Ba3MgO4 (barium magnesium oxide) (P63/mmc) by DFT (PBEsol) (remark: doubtful: two programs disagree under PBEsol) -> hole effective mass mh* harmonically averaged over directions 0.895 m_e